clean Ru(0001), reaction HfCp2Cl2 → C10H9Cl2Hf* + H* (by C-H scission; HfCp2Cl2 = dichlorobis(cyclopentadienyl)hafnium) at a full inhibitor layer of (dimethylamino)trimethylsilane (bound by SiMe3(NMe2) → SiC5H14N* + ½ H2; 1.9 per nm²), cell footprint 1.57 nm² / rev-vdW-DF2//r2SCAN+rVV10 (remark: not checked against measurements; an unconfirmed saddle; the inhibitors move aside, over an unknown barrier) / transition-state energy (relative to the separated reactants): -0.12 eV / activation barrier (from the adsorbed state): 0.38 eV / shift of the transition-state energy by the inhibitor (inhibited less uninhibited surface, each at its best site): 1.49 eV
a-SiO2 (4.1 OH/nm²), reaction O-H* + Hf(OiPr)4 → O-Hf(OiPr)3* + iPrOH (Hf(OiPr)4 = tetraisopropoxohafnium) at a full inhibitor layer of acetic acid (bound by AcOH + OH* → C2H3O2* + H2O; 3.4 per nm²), less one molecule per cell,, cell footprint 1.45 nm² / rev-vdW-DF2//r2SCAN+rVV10 (remark: not checked against measurements; an unconfirmed saddle; one patch of a glass that a learned potential made; the slab has a lower form) / transition-state energy (relative to the separated reactants): -0.84 eV / activation barrier (from the adsorbed state): 0.60 eV / shift of the transition-state energy by the inhibitor (inhibited less uninhibited surface, each at its best site): 0.33 eV
amorphous Hf2Si2O5N2, reaction Si-N + NH3 → Si-NH2 + H-N of one molecule with one Si-N bond, mean over 3 typical bonds / PBE0-D3(BJ) on r2SCAN+rVV10 geometries (remark: barely checked against measurements; a learned potential made the glass; probably about 0.2 eV too low, to judge by coupled cluster on molecules; the search is unsure in glasses with a metal; at some sites the attacked bond doesn't fully break; at some sites a higher saddle may lie on the way) / transition-state energy (relative to the free gas and the empty glass): 2.11 eV
bare Co(0001), reaction C6H17N2Si* + H2 → SiMe2(NMe2)2 + H* at a full inhibitor layer of bis(dimethylamino)dimethylsilane (bound by SiMe2(NMe2)2 → SiC6H17N2* + ½ H2; 0.7 per nm²), 1.47 nm² cell / r2SCAN+rVV10 (remark: this method missed its lab check on layers' densities and losses; a higher saddle may lie on the way) / transition-state energy (relative to the separated reactants): 0.38 eV
clean Cu(111), reaction Hf(NMe2)4 → Hf(NMe2)3* + NMe2* (Hf(NMe2)4 = tetrakis(dimethylamido)hafnium) at a full inhibitor layer of pivalic acid (bound by tBuCOOH → C5H9O2* + ½ H2; 3.4 per nm²), cell footprint 1.48 nm² / rev-vdW-DF2//r2SCAN+rVV10 (remark: not checked against measurements; a higher saddle may lie on the way; an unconfirmed saddle; the inhibitors move aside, over an unknown barrier) / transition-state energy (relative to the separated reactants): 2.27 eV / activation barrier (from the adsorbed state): 2.79 eV
a-HfO2 (6.7 OH/nm²), reaction O-H* + Hf(NMe2)4 → O-Hf(NMe2)3* + HNMe2 (Hf(NMe2)4 = tetrakis(dimethylamido)hafnium) at a full inhibitor layer of methanesulfonic acid (bound by MeSO3H + OH* → CH3SO3* + H2O; 4.2 per nm²), less one molecule per cell,, cell footprint 1.19 nm² / rev-vdW-DF2//r2SCAN+rVV10 (remark: not checked against measurements; an unconfirmed saddle; one patch of a glass that a learned potential made; the reference layer relaxed to a lower form) / transition-state energy (relative to the separated reactants): -0.32 eV / activation barrier (from the adsorbed state): 0.41 eV / shift of the transition-state energy by the inhibitor (inhibited less uninhibited surface, each at its best site): 1.35 eV
a-TiO2 (4.1 OH/nm²), reaction HfCp(NMe2)3 → Hf(C5H5)(NMe2)2* + NMe2* (HfCp(NMe2)3 = (cyclopentadienyl)tris(dimethylamido)hafnium), cell footprint 1.46 nm² / optB88-vdW//r2SCAN+rVV10 (remark: r2SCAN+rVV10 missed its lab check on barriers; a higher saddle may lie on the way; one patch of a glass that a learned potential made) / transition-state energy (relative to the separated reactants): -1.78 eV
hydroxylated m-ZrO2(-111), bridging OH coverage 4.5 nm⁻², reaction O-H* + HfCl4 → O-HfCl3* + HCl at a full inhibitor layer of butanal (bound by butanal + H* → C4H9O*; 3.0 per nm²), less one molecule per cell,, cell footprint 1.33 nm² / ωB97M-V//r2SCAN+rVV10 (remark: not checked against measurements; from a constrained structure, not a true saddle; the true top may be higher) / transition-state energy (relative to the separated reactants): -2.78 eV / activation barrier (from the adsorbed state): 0.50 eV / shift of the transition-state energy by the inhibitor (inhibited less uninhibited surface, each at its best site): -0.37 eV
amorphous Si3N4 with 4.3 NH2 and 4.3 NH per nm², reaction Mo(CO)6 → MoC6O6(NH2)* (in which the surface's Si-N bond parts, with what it took from the surface in brackets) at a full inhibitor layer of CF3COOH (bound by CF3COOH + NH2* → C2O2F3* + NH3; 3.4 per nm²), less one molecule per cell,, 1.16 nm² cell / rev-vdW-DF2//r2SCAN+rVV10 (remark: not checked against measurements; its edge-sharing tetrahedra may be unusually reactive; one patch of a glass that a learned potential made; the slab has a lower form) / transition-state energy (relative to the separated reactants): 1.68 eV / activation barrier (from the adsorbed state): 2.20 eV / shift of the transition-state energy by the inhibitor (inhibited less uninhibited surface, each at its best site): 0.64 eV / reaction energy (from the separated reactants to the adsorbed products): -0.01 eV
amorphous Al2O3, reaction Al-O + NH3 → Al-NH2 + H-O of one molecule with one Al-O bond, at one 1.77 Å bond picked as typical, with the attacked Al bonded to 4 O, and the leaving O to 3 Al at angles of 115° and 118° to the bond / rev-vdW-DF2 on r2SCAN+rVV10 geometries (remark: barely checked against measurements; a learned potential made the glass; other bonds change too; probably about 0.2 eV too low, to judge by coupled cluster on molecules; the search is unsure in glasses with a metal; the attacked bond doesn't fully break; a higher saddle may lie on the way) / transition-state energy (relative to the free gas and the empty glass): 2.57 eV
clean TiN(100), reaction WF6 → WF5* + F* at a full inhibitor layer of acetic acid (bound by AcOH → C2H3O2* + ½ H2; 5.6 per nm²), cell footprint 1.78 nm² / r2SCAN+rVV10 (remark: not checked against measurements; from a constrained structure, not a true saddle; other bonds change too; the inhibitors move aside, over an unknown barrier) / transition-state energy (relative to the separated reactants): -0.33 eV / shift of the transition-state energy by the inhibitor (inhibited less uninhibited surface, each at its best site): 2.79 eV
clean W(110), reaction Hf(NMe2)4 → C8H23HfN4* + H* (by C-H scission; Hf(NMe2)4 = tetrakis(dimethylamido)hafnium) at a full inhibitor layer of benzotriazole (bound by benzotriazole → C6H5N3*; 2.0 per nm²), less one molecule per cell,, cell footprint 1.48 nm² / rev-vdW-DF2//r2SCAN+rVV10 (remark: not checked against measurements) / transition-state energy (relative to the separated reactants): -1.40 eV / activation barrier (from the adsorbed state): 0.43 eV / shift of the transition-state energy by the inhibitor (inhibited less uninhibited surface, each at its best site): 1.64 eV / reaction energy (from the separated reactants to the adsorbed products): -2.52 eV